DFT results

crystal & symmetry & system & theory & remark & result \\
\hline
rutile SnO2 & P42/mnm & Ag on Sn's site, charge 0, spin 1/2, about C2h symmetry, nucleus: O with 1 Ag at 2.02 Å and 2 Sn at 2.08 Å, 2.02 Å from the atom with the most spin, mean of 2 alike & DD-PBE0 on HSE06 geometries & - & a$_{iso}$(¹⁷O) -19.0 MHz; anisotropic part b of the ¹⁷O hyperfine interaction (A∥ = a$_{iso}$ + 2b) -5.88 MHz; eQV_zz/h at the ¹⁷O nucleus 9.28 MHz; Voronoi atomic spin population ρ 0.032 electrons \\
interstitial O near the interface of amorphous Al2O3 on amorphous SiO2 & - & 0.7 Å into the amorphous SiO2 from interface 2, bonded to 1 Al + 1 Si at charge +1, bonded to 1 Al + 1 Si at charge -2 & HSE06 hybrid DFT & one site in one model & net spin magnetic moment in charge state 0 0.00 μ_B; O–O bond length, the shortest bond of the O atom, in charge state 0 1.475 Å; q$_{IAO}$(O), charge state 0 -0.47 e \\
HfZrO4 & Pc & W on Hf's site next to a vacancy of O, an ordered alloy, in its lowest form at each charge & HSE06 hybrid DFT & not checked against measurements & ΔE^f (q = +4, E$_F$ = E$_v$, hydrostatic, ΔV/V$_0$ = -1.5%) 16 meV; ΔE^f (q = +4, E$_F$ = E$_v$, hydrostatic, ΔV/V$_0$ = +1.5%) -45 meV; ΔE$_{form}$ (-2% biaxial strain, (001) plane, q = +4, E$_F$ at VBM) 180 meV; ΔE$_{form}$ (+2% biaxial strain, (001) plane, q = +4, E$_F$ at VBM) -310 meV; strain-induced shift in formation energy for charge state q = +4 with E$_F$ at the valence band maximum, uniaxial stress along [100], ε = -1% 100 meV; strain-induced shift in formation energy for charge state q = +4 with E$_F$ at the valence band maximum, uniaxial stress along [100], ε = +1% -113 meV \\
AlN(10-10), with one F on each top Al and one H on each top N & - & N atom (bonded to 2 C and Hf, and to Al of the surface) of intact adsorbed Hf(NMe2)4, coverage 1.08 per nm² & HSE06 ΔSCF on r2SCAN+rVV10 geometries & its lab check passed, but had no case like this & N 1s binding energy (referenced to the vacuum level of the adsorbate-free surface, calibrated to one measured line) 404.16 eV; N 1s core-level shift with respect to the substrate line 0.59 eV \\
the aqueous cleavage of the Si-O bond of Si(OH)-O at a corner of the cube Si8O12, whose other corners bear H (a cluster model of SiO2) by acid hydrolysis with H3O⁺ & - & 3 further explicit waters, etchant at 1 mol/L, associative path & ωB97M-V/SMD//B3LYP-D4 & this method missed its lab check; the change with temperature is unreliable; probably too high, as the hydronium must stay beside the bond & ΔG‡ at 80 °C (maximum rise in G from the reactants or any prior minimum) 108.5 kJ mol⁻¹; log10 of the Eyring rate constant per bond (s⁻¹) at 80 °C and 1 M etchant -3.2; ΔG‡ at 160 °C (maximum rise in G from the reactants or any prior minimum) 123.3 kJ mol⁻¹; log10 of the Eyring rate constant per bond (s⁻¹) at 160 °C and 1 M etchant -1.9 \\
β-Si3N4(0001) with 6.0 NH2 and 6.0 NH per nm² & - & surface N atom (bonded to H and Si, and to Ta of the adsorbate; accepting an H bond from N, donating an H bond to N; 0.1 Å above the adsorbate-free surface's top heavy atom) beside the adsorbed product of the step N-H* + Ta(NtBu)(NEt2)3 → N-Ta(NtBu)(NEt2)2* + HNEt2, coverage 0.67 per nm² & HSE06 ΔSCF on r2SCAN+rVV10 geometries & its lab check passed, but had no case like this; the product may have lower forms & N 1s binding energy (referenced to the vacuum level of the adsorbate-free surface, calibrated to one measured line) 400.87 eV; N 1s core-level shift with respect to the substrate line 0.43 eV \\
wurtzite GaN & P63mc & B on Ga's site next to interstitial Be, in its lowest form at each charge & HSE06 hybrid DFT & not checked against measurements & ε(+2/0) − E$_{VBM}$ at ΔV/V = -1.5% (hydrostatic) 2.934 eV; ε(+2/0) − E$_{VBM}$ at ΔV/V = +1.5% (hydrostatic) 2.837 eV; (+2/0) charge transition level above the VBM at -2% biaxial strain in the (001) plane 2.985 eV; (+2/0) charge transition level above the VBM at +2% biaxial strain in the (001) plane 2.619 eV; thermodynamic transition level (+2/0) relative to the valence band maximum, uniaxial stress along [100] giving -1% strain, energetically preferred orientation 2.801 eV; thermodynamic transition level (+2/0) relative to the valence band maximum, uniaxial stress along [100] giving +1% strain, energetically preferred orientation 2.795 eV \\
amorphous In-Ga-Zn oxide (In:Ga:Zn = 3:2:1) & - & Ga atom (neighbours O at 1.83, 1.86 and 1.91 Å; H at 1.60 Å; nearest metal In at 2.94 Å; 1.6 Å from the defect) at an O vacancy with one H 2.0 Å away (charge -1; as H on metal; the missing O was bonded to 3 In and 1 Ga; the metals nearest to the vacant site are Ga at 1.8 Å, In at 1.8 Å, In at 2.2 Å, In at 2.4 Å and Ga at 3.8 Å) & r2SCAN ΔSCF & not checked against measurements; a learned potential made the glass; it may ionize in a larger cell; metals trap two of the electrons, and in HSE06 such forms are almost never as stable as charge +1; without the cell's charged background, about 0.2 eV higher per unit of positive charge & ΔBE(Ga 2p) relative to the Ga mean in the defect-free film -0.36 eV \\
(001) facet of monoclinic ZrO$_2$ hydroxylated to 7.5 bridging OH sites per nm² & - & gain peak (mostly the O-H stretch of hydrogen-bonded OH bonded to two Zr; the lower in wavenumber of 2 such) in the infrared difference spectrum (after less before, reacting groups only, field normal to the surface, 20 cm-1 line width) of the step O-H* + MoO2Cl2 → O-MoO2Cl* + HCl, 1.1 nm² cell & r2SCAN+rVV10 & such values missed their lab check in r2SCAN+rVV10; the product may have lower forms & harmonic wavenumber 3196 1/cm \\
cubic Al1 Os1 & Pm$\bar{3}$m & unsupported nanowire of diameter 0.81 nm with its axis along [111], made, 20 atoms per repeat, as Al10Os10 & RPBE on rescaled r2SCAN geometries & partly reconstructed from the ideal cut; functionals differ widely on its moments & maximum magnetic moment per atomic site 0.37 μ_B; lowest site magnetic moment (largest moment taken as positive) -0.06 μ_B; sum of local magnetic moments per 20-atom cell 0.54 μ_B \\
cleavage of CH$_3$CHCHC* into CH$_3$CCHC* and H* on the Al/Cu-terminated (101) surface of θ-phase CuAl$_2$ & - & - & harmonic transition-state theory on r2SCAN+rVV10//rev-vdW-DF2 & the same calculation in rev-vdW-DF2 missed its lab check on barriers; the surface itself rearranges & log10 k$_f$(200 °C) in s⁻¹ 3.1; log10 k$_f$(300 °C) in s⁻¹ 4.9; log10 k$_f$(400 °C) in s⁻¹ 6.2; 300 °C reverse rate constant per site at unit coverages, log10(k/s⁻¹) 3.6 \\
cubic gallium monophosphide & - & pair made of a vacant Ga site and Si replacing Ga, charge 0, spin 1, about Cs symmetry, nucleus: P with 3 Ga at 2.33 to 2.35 Å, 3.59 Å from the atom with the most spin & r2SCAN on HSE06 geometries & - & Voronoi atomic spin population ρ 0.161 electrons \\